Relaxed structures from a DFT study of H2O2 adsorbed on bare monoclinic HfO2(001)

They can include metastable forms and reference structures, such as a clean host or a free molecule. Learned potentials proposed many of the starting structures, and made any amorphous part.

A slab (H2Hf32O66), relaxed in r2SCAN+rVV10 with the first 24 atoms held:
100
Lattice="10.179 0 0 0 10.3684 0 0 0 27" pbc="T T F"
O 4.043 3.686 5
O 9.132 3.686 5
O 4.043 8.87 5
O 9.132 8.87 5
O 1.29 1.035 5.263
O 6.38 1.035 5.263
O 1.29 6.219 5.263
O 6.38 6.219 5.263
Hf 2.806 4.949 5.895
Hf 7.896 4.949 5.895
Hf 2.806 10.133 5.895
Hf 7.896 10.133 5.895
Hf 0.106 2.399 6.099
Hf 5.196 2.399 6.099
Hf 0.106 7.583 6.099
Hf 5.196 7.583 6.099
O 1.55 3.67 6.667
O 6.64 3.67 6.667
O 1.55 8.854 6.667
O 6.64 8.854 6.667
O 3.633 1.3 6.998
O 8.723 1.3 6.998
O 3.633 6.484 6.998
O 8.723 6.484 6.998
O 3.933 3.971 7.555
O 9.013 3.963 7.613
O 3.927 9.14 7.587
O 9.013 9.161 7.599
O 0.875 1.592 7.985
O 5.969 1.593 7.972
O 0.873 6.775 7.999
O 5.964 6.785 7.984
Hf 2.482 2.8 8.447
Hf 7.554 2.801 8.479
Hf 2.462 8.002 8.478
Hf 7.555 7.994 8.469
Hf 4.771 0.214 8.81
Hf 9.821 0.254 8.825
Hf 4.727 5.425 8.799
Hf 9.846 5.409 8.841
O 1.209 4.126 9.319
O 6.335 4.203 9.27
O 6.325 9.328 9.316
O 1.213 9.366 9.296
O 3.219 1.298 9.696
O 8.278 1.305 9.713
O 3.169 6.484 9.736
O 8.283 6.5 9.738
O 3.619 3.851 10.085
O 3.564 9.012 10.191
O 8.676 9.039 10.216
O 8.693 3.87 10.266
O 5.607 1.011 10.592
O 0.479 1.052 10.684
O 0.448 6.176 10.684
O 5.523 6.197 10.653
Hf 2.081 4.916 11.102
Hf 7.117 4.98 11.076
Hf 2.045 10.119 11.091
Hf 7.154 10.156 11.135
Hf 4.39 2.409 11.379
Hf 4.255 7.516 11.524
Hf 9.408 7.566 11.468
Hf 9.501 2.445 11.553
O 6.039 3.535 11.885
O 0.762 8.802 11.941
O 5.764 8.897 11.985
O 0.864 3.668 12.097
O 2.898 1.247 12.275
O 8.027 1.267 12.336
O 2.742 6.37 12.387
O 7.828 6.491 12.358
O 3.366 3.833 12.649
O 3.09 9.062 12.856
O 8.156 9.133 12.921
O 8.274 3.955 13.103
O 5.277 1.516 13.196
O 5.086 6.752 13.322
O 0.165 1.676 13.444
O 0.037 6.731 13.368
Hf 1.983 2.583 13.728
Hf 6.649 2.829 13.844
Hf 6.52 8.05 13.802
Hf 4.115 0.112 13.928
Hf 1.514 8.043 13.864
Hf 9.033 0.314 14.045
Hf 3.724 5.343 14.138
Hf 8.739 5.679 14.059
O 5.445 4.192 14.613
O 0.304 9.384 14.692
O 5.493 9.362 14.804
O 2.868 1.21 14.903
O 2.213 4.154 14.909
O 7.751 1.506 14.951
O 2.71 6.925 14.954
O 7.608 6.879 15.023
H 1.07 4.177 15.827
O 9.503 5.049 16.015
O 0.181 3.924 16.315
H 9.318 5.455 16.872

A slab (H2Hf32O66), relaxed in r2SCAN+rVV10 with the first 24 atoms held:
100
Lattice="10.179 0 0 0 10.3684 0 0 0 27" pbc="T T F"
O 4.043 3.686 5
O 9.132 3.686 5
O 4.043 8.87 5
O 9.132 8.87 5
O 1.29 1.035 5.263
O 6.38 1.035 5.263
O 1.29 6.219 5.263
O 6.38 6.219 5.263
Hf 2.806 4.949 5.895
Hf 7.896 4.949 5.895
Hf 2.806 10.133 5.895
Hf 7.896 10.133 5.895
Hf 0.106 2.399 6.099
Hf 5.196 2.399 6.099
Hf 0.106 7.583 6.099
Hf 5.196 7.583 6.099
O 1.55 3.67 6.667
O 6.64 3.67 6.667
O 1.55 8.854 6.667
O 6.64 8.854 6.667
O 3.633 1.3 6.998
O 8.723 1.3 6.998
O 3.633 6.484 6.998
O 8.723 6.484 6.998
O 3.925 3.967 7.597
O 9.018 3.972 7.591
O 3.924 9.151 7.587
O 9.024 9.15 7.571
O 0.872 1.601 7.991
O 5.954 1.611 8.001
O 0.871 6.787 7.987
O 5.961 6.782 7.993
Hf 2.465 2.815 8.476
Hf 7.556 2.815 8.466
Hf 2.463 8 8.473
Hf 7.574 7.984 8.455
Hf 4.75 0.227 8.816
Hf 9.825 0.234 8.815
Hf 4.751 5.414 8.825
Hf 9.838 5.423 8.821
O 1.231 4.18 9.291
O 6.327 4.174 9.293
O 1.22 9.359 9.302
O 6.344 9.375 9.251
O 3.177 1.289 9.722
O 8.259 1.311 9.732
O 3.191 6.487 9.73
O 8.29 6.49 9.714
O 8.713 9.036 10.15
O 3.575 3.816 10.216
O 8.67 3.849 10.198
O 3.588 9.028 10.179
O 5.494 0.935 10.702
O 0.424 1.015 10.654
O 0.5 6.221 10.653
O 5.539 6.154 10.668
Hf 7.132 4.942 11.111
Hf 2.064 4.951 11.107
Hf 7.132 10.09 11.083
Hf 2.083 10.212 11.08
Hf 4.284 2.323 11.536
Hf 9.348 2.36 11.473
Hf 4.309 7.562 11.465
Hf 9.497 7.626 11.464
O 5.99 8.646 11.848
O 0.752 3.63 11.938
O 5.86 3.596 11.947
O 0.887 8.881 12.013
O 7.818 1.24 12.346
O 2.658 1.342 12.333
O 8.034 6.423 12.303
O 2.896 6.37 12.365
O 8.322 9.067 12.764
O 3.138 3.888 12.905
O 8.205 3.904 12.905
O 3.312 9.088 12.881
O 10.162 1.573 13.332
O 5.245 6.72 13.324
O 0.219 6.822 13.343
O 5.094 1.544 13.387
Hf 1.547 2.778 13.714
Hf 6.885 7.835 13.699
Hf 6.569 2.829 13.831
Hf 1.508 8.301 13.924
Hf 8.799 0.316 14.037
Hf 3.979 5.405 13.997
Hf 9.189 5.396 13.965
Hf 4.183 10.275 14.289
O 6.081 9.448 14.486
O 0.511 4.177 14.651
O 5.405 4.211 14.692
O 0.086 9.448 14.664
O 7.933 6.559 14.905
O 2.814 1.65 15.011
O 7.71 1.671 14.989
O 2.785 6.757 15.042
O 2.521 9.447 15.435
H 3.263 7.356 15.664
H 2.402 1.279 15.803
O 3.882 9.047 15.87

A slab (H2Hf32O66), relaxed in r2SCAN+rVV10 with the first 24 atoms held:
100
Lattice="10.179 0 0 0 10.3684 0 0 0 27" pbc="T T F"
O 4.043 3.686 5
O 9.132 3.686 5
O 4.043 8.87 5
O 9.132 8.87 5
O 1.29 1.035 5.263
O 6.38 1.035 5.263
O 1.29 6.219 5.263
O 6.38 6.219 5.263
Hf 2.806 4.949 5.895
Hf 7.896 4.949 5.895
Hf 2.806 10.133 5.895
Hf 7.896 10.133 5.895
Hf 0.106 2.399 6.099
Hf 5.196 2.399 6.099
Hf 0.106 7.583 6.099
Hf 5.196 7.583 6.099
O 1.55 3.67 6.667
O 6.64 3.67 6.667
O 1.55 8.854 6.667
O 6.64 8.854 6.667
O 3.633 1.3 6.998
O 8.723 1.3 6.998
O 3.633 6.484 6.998
O 8.723 6.484 6.998
O 3.924 3.964 7.596
O 9.015 3.969 7.595
O 3.926 9.151 7.587
O 9.018 9.15 7.59
O 0.875 1.599 7.987
O 5.961 1.604 7.989
O 0.875 6.782 7.985
O 5.964 6.783 7.987
Hf 2.461 2.817 8.476
Hf 7.553 2.816 8.471
Hf 2.465 7.998 8.468
Hf 7.556 7.998 8.467
Hf 4.744 0.237 8.814
Hf 9.834 0.237 8.819
Hf 4.749 5.417 8.818
Hf 9.834 5.425 8.82
O 1.229 4.181 9.294
O 6.32 4.173 9.296
O 1.225 9.354 9.295
O 6.328 9.373 9.276
O 3.189 1.31 9.729
O 8.285 1.323 9.726
O 3.198 6.499 9.727
O 8.289 6.508 9.724
O 3.583 3.848 10.215
O 8.674 3.866 10.211
O 3.592 9.04 10.185
O 8.685 9.049 10.201
O 0.463 1.012 10.649
O 5.551 6.179 10.645
O 5.54 0.996 10.66
O 0.472 6.206 10.65
Hf 7.13 4.948 11.123
Hf 2.047 4.952 11.12
Hf 2.062 10.149 11.102
Hf 7.128 10.126 11.108
Hf 4.314 2.36 11.49
Hf 9.408 2.377 11.465
Hf 4.317 7.554 11.455
Hf 9.426 7.573 11.467
O 0.807 3.603 11.943
O 5.936 8.729 11.905
O 5.899 3.589 11.957
O 0.829 8.806 11.973
O 7.924 1.23 12.343
O 7.967 6.413 12.335
O 2.828 1.229 12.358
O 2.841 6.423 12.357
O 3.149 3.899 12.921
O 8.231 3.896 12.937
O 3.186 9.083 12.87
O 8.252 9.077 12.906
O 0.108 1.546 13.284
O 5.197 1.529 13.315
O 5.237 6.689 13.256
O 0.158 6.75 13.3
Hf 1.584 2.797 13.829
Hf 6.647 2.803 13.839
Hf 6.71 7.948 13.798
Hf 1.604 8.044 13.82
Hf 8.999 0.28 14.023
Hf 3.988 5.413 14.033
Hf 9.088 5.428 14.031
Hf 3.943 0.205 14.102
O 5.572 9.338 14.612
O 0.421 4.179 14.675
O 5.476 4.172 14.687
O 0.337 9.376 14.687
O 7.798 1.535 14.95
O 2.727 1.559 14.93
O 7.843 6.668 14.932
O 2.8 6.713 14.971
O 2.928 9.114 15.607
H 3.138 8.129 15.749
H 1.217 9.625 16.126
O 2.041 9.503 16.68

A slab (H2Hf32O66), relaxed in r2SCAN+rVV10 with the first 24 atoms held:
100
Lattice="10.179 0 0 0 10.3684 0 0 0 27" pbc="T T F"
O 4.043 3.686 5
O 9.132 3.686 5
O 4.043 8.87 5
O 9.132 8.87 5
O 1.29 1.035 5.263
O 6.38 1.035 5.263
O 1.29 6.219 5.263
O 6.38 6.219 5.263
Hf 2.806 4.949 5.895
Hf 7.896 4.949 5.895
Hf 2.806 10.133 5.895
Hf 7.896 10.133 5.895
Hf 0.106 2.399 6.099
Hf 5.196 2.399 6.099
Hf 0.106 7.583 6.099
Hf 5.196 7.583 6.099
O 1.55 3.67 6.667
O 6.64 3.67 6.667
O 1.55 8.854 6.667
O 6.64 8.854 6.667
O 3.633 1.3 6.998
O 8.723 1.3 6.998
O 3.633 6.484 6.998
O 8.723 6.484 6.998
O 3.924 3.974 7.599
O 9.015 3.959 7.589
O 3.93 9.148 7.591
O 9.021 9.155 7.565
O 0.873 1.605 7.987
O 5.963 1.593 7.999
O 0.876 6.78 7.979
O 5.963 6.776 7.987
Hf 7.567 7.987 8.449
Hf 2.469 2.808 8.473
Hf 7.552 2.815 8.476
Hf 2.47 7.99 8.47
Hf 4.752 0.22 8.829
Hf 9.828 0.239 8.808
Hf 4.734 5.432 8.827
Hf 9.855 5.402 8.812
O 1.237 4.153 9.306
O 6.305 4.178 9.301
O 6.3 9.314 9.316
O 1.253 9.388 9.261
O 3.193 1.302 9.738
O 8.267 1.308 9.732
O 3.183 6.484 9.719
O 8.299 6.488 9.709
O 8.693 9.037 10.111
O 3.585 3.838 10.218
O 8.656 3.841 10.196
O 3.615 9.037 10.198
O 0.494 6.185 10.611
O 0.443 1.006 10.662
O 5.534 0.979 10.686
O 5.557 6.222 10.68
Hf 7.12 4.93 11.101
Hf 2.067 4.97 11.123
Hf 7.152 10.101 11.106
Hf 2.062 10.154 11.08
Hf 9.444 7.579 11.384
Hf 4.309 2.357 11.491
Hf 9.375 2.351 11.499
Hf 4.385 7.633 11.525
O 0.888 8.723 11.839
O 5.864 3.596 11.951
O 0.709 3.704 11.972
O 5.951 8.828 12.095
O 7.941 6.446 12.306
O 2.913 6.457 12.346
O 7.878 1.181 12.367
O 2.733 1.311 12.363
O 8.415 9.009 12.717
O 8.195 3.873 12.872
O 3.103 3.957 12.914
O 3.14 9.158 12.861
O 0.169 6.715 13.221
O 0.028 1.599 13.317
O 5.119 1.535 13.374
O 5.276 6.797 13.392
Hf 1.578 8.038 13.748
Hf 1.513 2.845 13.804
Hf 7.032 7.75 13.756
Hf 6.596 2.824 13.859
Hf 9.212 5.284 13.948
Hf 3.974 5.477 14.04
Hf 8.921 0.208 14.07
Hf 3.673 0.38 14.105
O 0.448 9.425 14.54
O 5.412 4.203 14.687
O 0.469 4.203 14.776
O 7.804 1.674 14.931
O 7.927 6.38 14.906
O 2.578 1.696 15.018
O 2.812 6.84 14.955
O 7.54 9.276 15.083
O 4.999 9.488 15.126
H 3.503 8.207 15.511
O 3.662 9.196 15.701
H 6.878 9.618 15.701
